Calculated properties

Crystal, Space group, Case, Functional, Remark, Result
amorphous InGaZnO₄ generated with a cooling rate of 3 K/ps, -, "O atom (bonded to 1 In, 1 Ga and 1 Zn; 2.69 Å from the defect) at interstitial H (charge -1; as H on metal; nearest metals Ga at 1.6 Å, Zn at 1.8 Å, Zn at 2.5 Å, Ga at 2.6 Å and Zn at 2.7 Å)", HSE06 on r²SCAN geometries, such values missed their lab check; a learned potential made the glass; usually not the lowest form at this charge, ¹⁷O QCC (C_Q) 4.61 MHz
amorphous Ga₂O₃, -, "Ga atom (bonded to 4 O at 1.86 to 1.90 Å) (the higher in coupling of 2 such), pristine structure from quench run 3", LAK on r²SCAN geometries, such values missed their lab check; a learned potential made the glass, ⁷¹Ga quadrupole coupling constant (C_Q) 18.9 MHz
Si(100)-(2×1):Cl with Cl–Si–Si–Cl dimers, -, "F atom (bonded to Si of the surface; 1.4 Å below the adsorbate-free surface's top heavy atom) of reacted XeF2 (split into Xe (with no bond to the surface) and 2 × F (on Si)), coverage 0.85 × 10¹⁴ cm⁻²", HSE06 ΔSCF on r²SCAN+rVV10 geometries, "its lab check passed, but had no case like this; other products may be lower", F 1s core-electron binding energy (CEBE) from the adsorbate-free substrate's vacuum level on a scale anchored to one measured line 691.54 eV
Ru_i in amorphous Ru₇₀Ta₃₀, -, "largest-void insertion with ionic relaxation, mean of the per-site values", PBEsol on r²SCAN geometries, not checked against measurements; a learned potential made the glass, solution energy relative to bulk Ru 0.08 eV
CF₂ on trimethylsilylated α-cristobalite SiO₂(101) (2.4 OSiMe3 and 2.4 OH per nm²), -, "coverage 0.61 × 10¹⁴ cm⁻², molecular state", HSE06-D3//r²SCAN+rVV10, "not checked against measurements; one of several forms of this termination; at best metastable, as a reacted form is lower in r2SCAN+rVV10", E_ad (negative values indicate attraction to the surface) -0.35 eV
a-Na₂Si₂O₅, -, "reaction Si-O + H2O → Si-OH + H-O of one molecule with one Si-O bond, at one 1.57 Å bond chosen for a low-energy saddle point, where the Si under attack has 4 O neighbours and the leaving O has 1 Si and 3 Na, its other bonds lying at 92°, 100° and 147° to this one", r²SCAN+rVV10, "barely checked against measurements; a learned potential made the glass; other bonds change too; probably about 0.2 eV too low, to judge by coupled cluster on molecules; the search is unsure in glasses with a metal; includes the molecule's move from another atom, where it may react more easily; the attacked bond doesn't fully break", energy barrier relative to the most stable pre-reaction complex at the bond 0.71 eV
bare W(110), -, "reaction [C5H7O2]* + MoOCl4 → Cl* + [C5H7O2]MoOCl3* at a full inhibitor layer of acetylacetone (enol) (bound by Hacac → C5H7O2* + ½ H2; 2.7 per nm²), 1.48 nm² cell, gas at 10 Pa", transition-state theory on r²SCAN+rVV10, "not checked against measurements; each molecule is taken to wait as the bound ion; from a constrained structure, not a true saddle; other bonds change too; the top may be a constrained point on the way into the layer; with estimated vibrations", log10 of the rate constant of the reverse reaction in s⁻¹ at 400 °C 10.3
AlH₃ on Al/Sc-terminated Al₃Sc(111), -, -, optB88-vdW//rev-vdW-DF2, "the same calculation in rev-vdW-DF2 missed its lab check on binding energies; some starts fell apart, so it may be short-lived", adsorption free energy in the harmonic approximation at 200 °C and 10 Pa -0.69 eV; adsorption free energy in the harmonic approximation at 300 °C and 10 Pa -0.45 eV; adsorption free energy in the harmonic approximation at 400 °C and 10 Pa -0.22 eV
"Mo(110), with half a layer of O in threefold hollows (2×1)", -, "surface Mo atom (bonded to O and 10 Mo, and to N of the adsorbate; 0.9 Å below the adsorbate-free surface's top heavy atom; one of 2 alike) beside the adsorbed product of the step Ti(NMe2)4 → Ti(NMe2)3* + NMe2*, coverage 0.89 per nm²", PBEsol ΔSCF on r²SCAN+rVV10 geometries, "its lab check passed, but had no case like this; the product may have lower forms", "Mo 3d5/2 binding energy (referenced to the Fermi level, calibrated to one measured line) 227.99 eV; ΔBE(Mo 3d5/2) vs. the substrate peak 0.10 eV"
polar orthorhombic (Pca21) Hf0.5Zr0.5O2 with Ca on 9.38% of the cation sites and compensating vacancies on 4.69% of the O sites, -, "stress-free, one quasi-random Zr15Hf14Ca3O61 cell, single domain, axis 1 the long one and 3 along the polarization as counted from fluorite", r²SCAN+rVV10, not checked against measurements; a more distorted form of the stress-free polar phase is lower, C11 298 GPa; C22 344 GPa; C33 374 GPa; C23 128 GPa; C13 113 GPa; C12 151 GPa
amorphous In-Ga-Zn oxide (In:Ga:Zn = 3:1:2), -, "Zn atom (bonded to 4 O; to 5 O without the defect; 1.99 Å from the defect) at an O vacancy (charge 0; the missing O was bonded to 1 In and 3 Zn; nearest metals In at 1.7 Å, Zn at 2.0 Å, Zn at 2.3 Å, Zn at 2.5 Å and Zn at 3.4 Å)", r²SCAN, such values missed their lab check; a learned potential made the glass; it may ionize in a larger cell, ⁶⁷Zn quadrupole coupling constant (C_Q) 12.8 MHz; EFG asymmetry parameter η 0.89
MoP4, C2/c, -, rev-vdW-DF2, -, atomic volume 16.4 Å^3/atom
amorphous Ta₂O₅ with 4.7 OH per 100 Å² of surface, -, "bis(ethylcyclopentadienyl)ruthenium adsorbed on a full inhibitor layer of (dimethylamino)trimethylsilane (bound by SiMe3(NMe2) + H* → SiC3H9* + C2H7N; 3.9 per nm²), 1.27 nm² supercell", rev-vdW-DF2//r²SCAN+rVV10, not checked against measurements; crowded by its periodic images; one patch of a glass that a learned potential made; the slab has a lower form, molecular ΔE_ads (negative for binding) -0.75 eV
the reaction CH2OH* → HCHO* + H* on Si-terminated tetragonal MoSi2(112), -, -, rev-vdW-DF2, this method missed its lab check, "intrinsic activation energy of the surface step, from the adsorbed reactant 0.94 eV"
SiCH₃(ads) → CH₃(ads) + Si(ads) on CoSi(100) (Co/Si termination), -, -, harmonic transition-state theory on rev-vdW-DF2, this method missed its lab check on barriers, "log10 of the rate constant of the forward reaction in s⁻¹ at 200 °C 3.4; log10 of the rate constant of the forward reaction in s⁻¹ at 300 °C 5.0; log10 of the rate constant of the forward reaction in s⁻¹ at 400 °C 6.1; log10(k_rev/s⁻¹) at 300 °C, per site at unit coverages 7.0"
wurtzite AlN with Zn on 12.5% of the cation sites and Zr on 12.5% of the cation sites, -, "stress-free, one quasi-random Al36Zn6Zr6N48 cell", DFT-LDA, -, longitudinal wave velocity along the c axis at constant electric displacement 8.67 km/s
beta-Si3N4, P63/m, "P on N's site, on the N site with 3 Si neighbours at a mean 1.74 Å, net spin 0 μB at charge 0 and 1 μB at charge -1", HSE, one charge is never the lowest (negative U); such energies were too low in their lab check, vertical photoionization energy for electron emission from charge state -1 2.35 eV; vertical emission energy for radiative hole capture at charge state -1 3.42 eV
InP, F-43m, "Be on In's site at the coherent twin boundary on (111), a rotation twin, charge -1, relative to its site in the bulk on the polar fault's lower-energy side", HSE06 on r²SCAN geometries (VASP), not checked against measurements; uncertain by about 0.005 eV from the potential step across the fault, site energy at 1.3 Å from the fault center toward the anion face (hexagonal stacking) 0.033 eV; segregation energy in a cubic-stacked layer 2.1 Å from the fault centre towards the cation face 0.016 eV; relative defect energy ΔE at a cubic (k) site 4.7 Å from the fault mid-plane towards the anion-polar face 0.001 eV
Pca2₁ HfO₂ with 6.25% Ce on the cation sites, -, "(001) thin film, in-plane biaxial strain 0%, one Hf₃₀Ce₂O₆₄ quasirandom supercell, homogeneous ferroelectric switching along the polar/spacer layer-exchange path", r²SCAN+rVV10, -, cell volume per cation at the saddle point 33.65 Å3; theoretical VBM–CBM gap (at the transition state) 2.69 eV
bare Ru(0001) versus amorphous Si₃N₄ with 4.3 NH₂ and 4.3 NH per nm², -, "initial uptake of bis(ethylcyclopentadienyl)ruthenium after the inhibitor thiophene (100 Pa; a full layer wherever it stays), at 10 Pa precursor", transition-state theory on optB88-vdW//r²SCAN+rVV10 (no better than guessing on published processes), "r2SCAN+rVV10 missed its lab check on sticking probabilities; first steps on ideal surfaces, not a film's selectivity; one patch of a glass that a learned potential made; the slab has a lower form; this approach missed its lab check on selectivity; uptake on Ru(0001) is rough; uptake on Si3N4 is rough", log10 of the relative uptake rate on Ru(0001) versus Si₃N₄ at 150 °C 16.6; log10 of the relative uptake rate on Ru(0001) versus Si₃N₄ at 250 °C 13.3; log10 of the relative uptake rate on Ru(0001) versus Si₃N₄ at 350 °C 11.2
a free-standing (111) film of 5 cation layers cut from non-polar orthorhombic (Pbcn) Hf0.5Zr0.5O2, -, "indexed on a 4.9 × 5.7 × 5.2 Å cell, Hf and Zr in alternate planes, at +1.5% biaxial strain, bare", one-shot HSE06 on r²SCAN+rVV10 orbitals and geometries, not checked against measurements, "E_surf (mean of both faces, relative to the equally strained crystal) 1.28 J m⁻²; total energy referenced to the zero-strain bulk monoclinic phase (space group P21/c) 495.1 meV per cation; excess energy of the equally strained parent bulk over the zero-strain bulk monoclinic polymorph (P21/c) 96.2 meV per cation"
B1-phase GaN with Zn occupying 16.7% and Ta occupying 8.33% of cation sites, -, "cell and ions relaxed to zero stress, single Ga₃₆Zn₈Ta₄N₄₈ SQS cell", DFT-LDA, not checked against measurements, a-axis lattice constant 4.229 Å
m-HfO₂, -, "Hf self-interstitial, charge +2, atom: Hf with 7 O at 2.05 to 2.26 Å, 4.2 Å from the defect", PBEsol ΔSCF on r²SCAN geometries, "such values missed their lab check, which had only other elements; the frozen core may make Hf's shifts 10 to 20% too large; less sure, as charge may have moved towards the hole", Hf 4f binding energy shift with respect to the pristine bulk 0.33 eV
amorphous indium-gallium oxide (1:2 In:Ga), -, "Ga atom (neighbours O at 1.81, 1.85 and 1.89 Å; nearest metal Ga at 2.86 Å; 1.91 Å from the defect) with the most spin in its sphere at an O vacancy (charge +1; the missing O was bonded to 2 In and 1 Ga; nearest metals Ga at 1.9 Å, In at 2.1 Å, In at 2.7 Å, Ga at 3.5 Å and Ga at 3.5 Å)", HSE06 on r²SCAN geometries, not checked against measurements; a learned potential made the glass; this method's Ga and In couplings were 30 to 70% too small in two measured radicals; the isotropic part lacks core polarization; this form is never the stable one in HSE06, A_iso(⁶⁹Ga) 1228 MHz; ⁶⁹Ga principal hyperfine coupling (smallest in magnitude) 1166 MHz; gallium-69 principal hyperfine parameter A of intermediate magnitude 1168 MHz; ⁶⁹Ga HFC tensor principal value of greatest magnitude 1350 MHz